Calculated properties

DFT-r2SCAN run on LaInSb2Te6 in No. 44 finished: volume = 33.9 Å³ per atom
DFT-HSE06 run on W2B3 in No. 44 finished: energy of formation = -0.31 eV per atom
rev-vdW-DF2 run on ordered ScAl0.5Ga0.5 in No. 123 finished: density of states within about 0.2 eV of the Fermi level = 0.429 states/eV per atom, mean Fermi velocity = 3.835 10⁵ m/s
DFT-PBEsol run on NaSr2O6I in No. 225 finished: volume = 13.3 Å³ per atom
DFT-r2SCAN run on SnC in No. 156, +2.4% biaxial strain in the (0001) plane finished: volume = 16.7 Å³ per atom
DFT-PBEsol run on Ni5Ge in No. 12 finished: lowest optical phonon at the zone centre (negative if imaginary) = 149.9 cm⁻¹
PET-OMat-S (machine-learned potential) run on ordered Sn0.4Ge0.6 in No. 160 finished: elastic constant C44 = 25.83 GPa, highest zone-centre vibration of the computed cell = 247.6 cm⁻¹, Poisson's ratio (Hill average) = 0.245, Vickers hardness (empirical estimate) = 4.337 GPa, longitudinal speed of sound in a polycrystal = 4.028 km/s, transverse speed of sound in a polycrystal = 2.341 km/s
LDA (VWN) run on Fe2Al3 in P-3m1 (remark: not the ground state) finished: density of states within about 0.2 eV of the Fermi level = 0.860 states/eV per atom, spin polarisation near the Fermi level = -49.45 %, largest spin moment on one atom = 1.649 μB
LDA+U run on SrAg2O2 in No. 141 finished: elastic constant C13 = 83.58 GPa, elastic constant C33 = 251.0 GPa, elastic constant C44 = 13.27 GPa, Poisson's ratio (Hill average) = 0.379
DFT-r2SCAN run on Ca6HfSe5S3 in Fmm2 finished: mean electron mass = 0.57 electron masses
DFT-PBEsol run on YbHgSn in No. 186, -2% biaxial strain in the (0001) plane (remark: doubtful) finished: density of states within about 0.2 eV of the Fermi level = 0.663 states/eV per atom
MS-PBEl run on In3AlPSb3 in Amm2 finished: volume = 31.6 Å³ per atom
PET-MAD-S 1.6 (machine-learned potential) run on InGa2AlAs4 in P3m1 finished: energy of formation = -0.44 eV per atom
DFT-PBEsol run on Zn2Hg2SeTe3 in P3m1, -2.4% biaxial strain in the (10-10) plane (remark: without LO-TO splitting) finished: top optical phonon = 195 cm⁻¹
DFT-r2SCAN run on InAl4N5 in Imm2, -2% biaxial strain in the (001) plane finished: longest distance from Al to its first shell of neighbours = 1.910 Å, strain normal to the (001) plane = 2.142 %
DFT (LDA) run on Cs3ClBr2 in No. 164 finished: lowest optical phonon at the zone centre (negative if imaginary) = 47.31 cm⁻¹
WC run on Ni2AuIn2 in No. 156 finished: density of states within about 0.2 eV of the Fermi level = 0.517 states/eV per atom
PET-OMat-S (machine-learned potential) run on LaMnFeGe2 in No. 119 finished: lowest optical phonon at the zone centre (negative if imaginary) = 100.0 cm⁻¹
DFT-PBEsol run on Pb3SrO4 in No. 65 finished: shear modulus (Hill average) = 43.86 GPa, Young's modulus (Hill average) = 114.6 GPa, highest zone-centre vibration of the computed cell = 396.3 cm⁻¹, Poisson's ratio (Hill average) = 0.306, longitudinal speed of sound in a polycrystal = 4.106 km/s, transverse speed of sound in a polycrystal = 2.171 km/s
r2SCAN+D3(BJ) run on BiSCl in No. 156 (remark: without LO-TO splitting) finished: top optical phonon = 268 cm⁻¹
DFT-PBEsol run on ScVB4 in No. 71, on the lattice of ScTaB4 finished: resistivity at 300 K = 15.1 μΩ cm
optB88-vdW run on FePt2In in No. 123 (remark: not the ground state) finished: density of states within about 0.2 eV of the Fermi level = 0.771 states/eV per atom, mean Fermi velocity = 3.704 10⁵ m/s, spin polarisation near the Fermi level = -59.35 %, largest spin moment on one atom = 2.946 μB
mTASK run on BeHgZn2Te4 in I-4 (remark: doubtful) finished: mean electron mass = 0.21 electron masses
HISS run on bronze-phase TiO2, +0.75% shear strain between [001] and [010] finished: theoretical band gap = 5.14 eV [experiment: TiO2 (TiO2 (B), C2/m): band gap = 3.0 eV (n-type)]
DFT (LDA) run on Ba2Zn4Al2SiGe in No. 38 finished: volume = 20.4 Å³ per atom
DFT-r2SCAN run on LuCoIn5 in No. 123 finished: density = 8.917 g/cm³, mean distance to the nearest neighbour = 2.823 Å, lattice constant a = 4.518 Å, lattice constant c = 7.373 Å, mean distance from the Lu site to its 12 nearest neighbours = 3.190 Å
r2SCAN+D3(BJ) run on LiNbO3-type MgTiO3 in No. 161 finished: lowest optical phonon at the zone centre (negative if imaginary) = 253.9 cm⁻¹, mean electronic relative permittivity = 4.709, long-wavelength refractive index (mean over directions) = 2.170, birefringence (extraordinary less ordinary index) = -0.109 [experiment: MgTiO3 (geikielite (hexagonal), R-3): refractive index = 2.19 (mean index)]
DFT-HSE06 run on TiAlO3 in No. 148, on the lattice of TiRuO3 (remark: doubtful) finished: theoretical band gap = 2.14 eV
DFT-PBEsol run on Ca2PtSe in P4/mmm (remark: without LO-TO splitting) finished: top optical phonon = 206 cm⁻¹
PET-MAD-S 1.6 (machine-learned potential) run on La2PtAu in No. 38 finished: shear modulus (Hill average) = 19.28 GPa, Young's modulus (Hill average) = 52.98 GPa, Poisson's ratio (Hill average) = 0.374, longitudinal speed of sound in a polycrystal = 3.009 km/s, transverse speed of sound in a polycrystal = 1.350 km/s, elastic Debye temperature = 152.5 K
PET-OMAD-S (machine-learned potential) run on Ba2AgAuO4 in No. 12, +2.25% shear strain between [100] and [001] finished: lowest optical phonon at the zone centre (negative if imaginary) = 30.22 cm⁻¹
DFT-PBEsol run on antifluorite Na2Se in Fm-3m finished: bulk modulus = 25 GPa